Calculated properties

According to rev-vdW-DF2, Co/Si-terminated CoSi(100) with N in a subsurface interstitial position (N coverage of 1.3 atoms/nm², most favorable site at most 2.15 Å beneath the surface) (remark: this method missed its lab check on pure metals) has an energy relative to N on the surface of 1.48 eV.
According to BEEF-vdW on rescaled rev-vdW-DF2 geometries, nitrogen interstitial in the subsurface region of ScSi(010) (Sc-terminated) (axes c < a < b, the most weakly bound atom of an adsorbed layer of 10.3 N atoms/nm² (6 per cell), with the others left on the surface, most stable site up to 2.15 Å deep) (remark: the same calculation in rev-vdW-DF2 missed its lab check on pure metals) has an energy relative to N on the surface of 0.34 eV.
According to RPBE on rescaled rev-vdW-DF2 geometries, atomic nitrogen incorporated interstitially just below the (10-10)-oriented Ru surface (3 N adatoms per cell (4.3 nm⁻²), the most weakly bound one moved to its preferred site between 2.15 and 4.3 Å deep while the rest remain adsorbed) (remark: the same calculation in rev-vdW-DF2 missed its lab check on pure metals) has an energy relative to N on the surface of 2.49 eV.